Simulation summary

r2SCANh run on Bi8O28Ti5Zr3 (P1, No. 1) finished: high-frequency relative permittivity = 5.51, min ω_opt(Γ) = 42 cm^-1, maximum zone-center phonon frequency with LO-TO splitting = 786 cm^-1
DFT (r2SCAN) run on B4GeO14SiSr4 (P1, No. 1) finished: high-frequency relative permittivity = 2.93, min ω_opt(Γ) = 97 cm^-1, maximum zone-center phonon frequency with LO-TO splitting = 1472 cm^-1
DFT (r2SCAN) run on CsF8Li2ScTl2 (P-3m1, No. 164) finished: high-frequency relative permittivity = 2.62, min ω_opt(Γ) = -14 cm^-1, maximum zone-center phonon frequency with LO-TO splitting = 613 cm^-1
HSE06, on the structure from r2SCAN+U run on NiSiO3 (R-3) finished: high-frequency relative permittivity = 3.69
HSE06, on the structure from r2SCAN+U run on SrMn(CO3)2 (P63/m) finished: high-frequency relative permittivity = 2.71
DFT (r2SCAN) run on MgGa11Nb3O24 (Cm) finished: high-frequency relative permittivity = 4.29, frequency of the lowest-lying optical mode = 86 cm^-1, maximum zone-center phonon frequency with LO-TO splitting = 842 cm^-1, max. principal BEC of Nb = 11.14 e, largest principal refractive index = 2.25
r2SCANh run on YAuO2 (R-3m) finished: high-frequency relative permittivity = 4.86, min ω_opt(Γ) = 98 cm^-1, maximum zone-center phonon frequency with LO-TO splitting = 686 cm^-1
HSE06, on the structure from r2SCAN run on GdHf2O6Rb (Cmc21, No. 36) finished: high-frequency relative permittivity = 3.96
HSEsol run on AuIn3Li2Pd2Ti3 (Imm2, No. 44) finished: high-frequency relative permittivity = 22.18, min ω_opt(Γ) = 75 cm^-1, maximum zone-center phonon frequency with LO-TO splitting = 419 cm^-1
DFT (r2SCAN) run on Nd2Zr3O9 (P-1) finished: high-frequency relative permittivity = 4.56, min ω_opt(Γ) = 39 cm^-1, maximum zone-center phonon frequency with LO-TO splitting = 774 cm^-1, mean polar phonon frequency = 100 cm^-1
hybrid DFT (HSE06) run on B4Cu4Se7Te (P2, No. 3) finished: high-frequency relative permittivity = 7.97, min ω_opt(Γ) = 69 cm^-1, maximum zone-center phonon frequency with LO-TO splitting = 647 cm^-1
DFT (r2SCAN) run on Mg2S3Zn (Cmc21, No. 36) finished: high-frequency relative permittivity = 4.22, min ω_opt(Γ) = 81 cm^-1, maximum zone-center phonon frequency with LO-TO splitting = 416 cm^-1
r2SCANh run on AgAu2Na3Se3 (Pnma, No. 62) finished: high-frequency relative permittivity = 5.09, min ω_opt(Γ) = 18 cm^-1, maximum zone-center phonon frequency with LO-TO splitting = 249 cm^-1
hybrid DFT (HSE06) run on B2CaGe2O6 (R-3, No. 148) finished: high-frequency relative permittivity = 3.05, min ω_opt(Γ) = 77 cm^-1, maximum zone-center phonon frequency with LO-TO splitting = 1381 cm^-1
r2SCANh run on Ir5O30Ta9 (C2, No. 5) finished: high-frequency relative permittivity = 6.16, min ω_opt(Γ) = 64 cm^-1, maximum zone-center phonon frequency with LO-TO splitting = 863 cm^-1
DFT (r2SCAN) run on corundum (alumina) finished: high-frequency relative permittivity = 3.06, frequency of the lowest-lying optical mode = 306 cm^-1, maximum zone-center phonon frequency with LO-TO splitting = 906 cm^-1, inverse effective dielectric constant (1/ε_∞ − 1/ε_0) = 0.226 [observed: electronic permittivity = 3.1 (single crystal, 300 K)]
r2SCAN+U run on Nb3O20V5 (P1, No. 1) finished: high-frequency relative permittivity = 4.91, frequency of the lowest-lying optical mode = 53 cm^-1, maximum zone-center phonon frequency with LO-TO splitting = 1032 cm^-1, largest principal refractive index = 2.35, max. principal BEC of V = 9.50 e
DFT (r2SCAN) run on BBe2HO4 (Pbca, No. 61) finished: high-frequency relative permittivity = 2.54, min ω_opt(Γ) = 89 cm^-1, maximum zone-center phonon frequency with LO-TO splitting = 3601 cm^-1
r2SCANh run on Mg2Ga2(CN2)5 (P-1) finished: high-frequency relative permittivity = 3.44, min ω_opt(Γ) = 55 cm^-1, maximum zone-center phonon frequency with LO-TO splitting = 2343 cm^-1
HSE06, on the structure from r2SCAN+U run on sodium iron phosphate (NaFePO4) (Pna21, No. 33) finished: high-frequency relative permittivity = 2.42
DFT (r2SCAN) run on Cu6KNaS4 (R-3m, No. 166) finished: high-frequency relative permittivity = 6.09
DFT (r2SCAN) run on CeHf3O16Zr4 (I-4m2, No. 119) finished: high-frequency relative permittivity = 5.25, frequency of the lowest-lying optical mode = 72 cm^-1, maximum zone-center phonon frequency with LO-TO splitting = 732 cm^-1
DFT (r2SCAN) run on B2O8SrTh2 (R-3m, No. 166) finished: high-frequency relative permittivity = 4.45
DFT (r2SCAN) run on calcium silicon nitride (CaSiN2) (Pna21, No. 33) finished: high-frequency relative permittivity = 4.48, min ω_opt(Γ) = 118 cm^-1, maximum zone-center phonon frequency with LO-TO splitting = 1025 cm^-1